DFT results

## wurtzite InN [P63mc], P substituting for In, 1 in 24
GGA-PBEsol results
substitution energy: -0.38 eV

## A15 Ti<sub>3</sub>Ir
GGA-PBEsol results
density of states within about 0.4 eV of the Fermi level: 1.304 states/eV per atom

## La2Co2PbGe3Si2 [C2]
HSE results
calculated band gap: 0.00 eV

## orthorhombic Sr<sub>2</sub>OI<sub>2</sub> [Ibam, orthorhombic], Te<sub>I</sub> defect, 1 out of 12
r²SCAN results
calculated widest gap near the Fermi level: 2.500 eV
calculated gap between filled and empty levels: 0.761 eV

## Ti3Ir2NiIn2Al, (010) film, about 13 Å thick (on the ordered crystal's own axes), with Mg for the outermost In
r²SCAN results
remark: doubtful: the average over energy may be far from the value at the Fermi level itself, and can even change the other way
density of states within about 0.2 eV of the Fermi level: 0.727 states/eV per atom

## rhombohedral Ba<sub>2</sub>La<sub>2</sub>ZnW<sub>2</sub>O<sub>12</sub> [R-3, rhombohedral], Nb<sub>W</sub> defect, 1 out of 4
r²SCAN results
net spin moment of the cell: 0.999 μB
largest spin moment on one atom: 0.166 μB

## trigonal Pt<sub>2</sub>Al<sub>3</sub>(11-20) slab [P-3m1, trigonal], 6.3 Å thick layer
r²SCAN results
mean distance to the nearest neighbour: 2.504 Å
distance between the film's outermost nuclei: 4.254 Å
shortest distance between two atoms: 2.470 Å

## ZrTeSe4 [P2/m], Hf substituting for Zr, 1 in 4
r2SCAN+rVV10 results
onset of strong absorption (10 per μm): 1.410 eV
reflectance at 589 nm: 45.41 %
refractive index at 589 nm: 3.625
extinction coefficient at 589 nm: 2.274
refractive index at 193 nm: 1.200
extinction coefficient at 193 nm: 1.699

## NbPt [P4/mmm]
GGA-PBEsol results
density of states within about 0.4 eV of the Fermi level: 0.614 states/eV per atom

## hexagonal NbCrGaC [P6<sub>3</sub>mc, hexagonal]
rev-vdW-DF2 results
density of states within about 0.4 eV of the Fermi level: 0.692 states/eV per atom

## CoCuSnBi [P3m1]
HSE results
remark: doubtful: it includes the strain energy of another functional's geometry
formation energy: 0.21 eV/atom

## trigonal Pd<sub>2</sub>In<sub>3</sub>(11-20) slab [P-3m1, trigonal], 9.1 Å thick layer
GGA-PBEsol results
density of states within about 0.2 eV of the Fermi level: 0.403 states/eV per atom

## orthorhombic RuB(0 1 0) slab [Immm, orthorhombic], 7.4 Å thick layer
HSE results
remark: doubtful: it includes the strain energy of another functional's geometry
surface energy: 3.48 J/m2

## triclinic Mg<sub>2</sub>AlGa<sub>3</sub>S<sub>4</sub>Se<sub>4</sub> [P1, triclinic]
PET-OMAD-S (machine-learned potential) results
formation energy: -0.89 eV/atom

## rhombohedral In<sub>2</sub>Ga<sub>2</sub>S<sub>3</sub>Se<sub>3</sub> [R3, rhombohedral]
LMBJ results
calculated widest gap near the Fermi level: 0.618 eV
calculated gap between filled and empty levels: 0.618 eV

## monoclinic Zr<sub>4</sub>GeP<sub>2</sub> [P2<sub>1</sub>/m, monoclinic]
r²SCAN results
density of states within about 0.4 eV of the Fermi level: 0.450 states/eV per atom

## orthorhombic TaIr(1 0 0) slab [Pmma, orthorhombic], 13.7 Å thick layer
HSE results
work function: 4.46 eV

## orthorhombic Ba<sub>5</sub>Ag<sub>3</sub> [Fmmm, orthorhombic], V<sub>Ag</sub>[0] defect (site 1 of 3), calculated in a cell of 32 atoms
HSE results
density of states within about 0.4 eV of the Fermi level: 0.838 states/eV per atom

## tetragonal YGe<sub>2</sub>TaO<sub>8</sub> [I-4m2, tetragonal]
DFT-LDA results
hole mass (harmonic mean over directions): 2.517 m_e

## Fe3GaSn2 [P6/mmm], neutral Ga-on-Sn antisite, 36-atom cell
r2SCAN+rVV10 results
remark: doubtful
net spin moment of the cell: 0.000 μB
largest spin moment on one atom: 2.499 μB

## cubic Mo<sub>6</sub>IrCu [Pm-3, cubic], V<sub>Ir</sub>[0] defect, calculated in a cell of 32 atoms
r²SCAN results
mean outward shift of the defect site's first shell of neighbours: -0.055 Å
largest shift of a host atom: 0.055 Å

## monoclinic SnGe<sub>2</sub>Si<sub>3</sub>N<sub>8</sub> [Pm, monoclinic], In<sub>Ge</sub> defect (site 1 of 2), 1 out of 4
MS2 results
net spin moment of the cell: 1 μB
largest spin moment on one atom: 0.390 μB

## GeTe2 [I-42d], (110) surface, 20.5 Å film
HSEsol+SOC results
ionization potential: 5.03 eV

## tetragonal RuPt(1 1 0) slab [P4/mmm, tetragonal], 9.5 Å thick layer
vdW-DF3-opt1 results
work function: 5.53 eV

## tetragonal LiAg<sub>3</sub>I<sub>4</sub> [I-42m, tetragonal], V<sub>Ag</sub>[0] defect (site 1 of 2), calculated in a cell of 32 atoms
HSE results
calculated widest gap near the Fermi level: 3.161 eV
calculated gap between filled and empty levels: 0.000 eV

## Ba2SrGa [P4/mmm]
r²SCAN results
density of states within about 0.2 eV of the Fermi level: 0.781 states/eV per atom
mean Fermi velocity: 3.454 10⁵ m/s

## monoclinic FeSeS(0 1 0) slab [P2<sub>1</sub>/c, monoclinic], 5.5 Å thick layer
PET-OMat-S (machine-learned potential) results
surface energy: 0.90 J/m2

## trigonal Rb<sub>2</sub>LiCoCl<sub>6</sub> [P-3m1, trigonal]
r²SCAN results
formation energy: -1.71 eV/atom

## Ca2CdBi2 [Cmc21], (010) surface, 17.5 Å film
vdW-DF3-opt1 results
remark: doubtful: it includes the strain energy of another functional's geometry
surface energy: 0.63 J/m2

## tetragonal PdTeI(0 0 1) slab [P4<sub>2</sub>/mmc, tetragonal], 5.6 Å thick layer
WC results
remark: doubtful: it includes the strain energy of another functional's geometry
surface energy: 0.25 J/m2

## tetragonal CoSn<sub>4</sub>(1 1 0) slab [I4<sub>1</sub>/acd, tetragonal], 6.5 Å thick layer
SevenNet-l3i5 (machine-learned potential) results
surface energy: 0.53 J/m2

## tetragonal Ni<sub>9</sub>Si<sub>2</sub>Sb [P4/mmm, tetragonal]
HISS results
bulk modulus: 231 GPa